Compound; System; Method; Remark; N 1s core-level shift relative to N bonded to 2 C and Zr in gas-phase Zr(NMe2)4 [eV]
dried amorphous SiO2, with strained, exposed Si and 1.4 free OH per nm²; "N atom (bonded to 2 C and Zr; one of 2 alike) of intact adsorbed Zr(NMe2)4, coverage 0.69 per nm²"; HSE06 ΔSCF on r2SCAN+rVV10 geometries; "not checked against measurements; one small patch, and a learned potential made the glass; the surface is metastable, as it has a lower form"; 1.55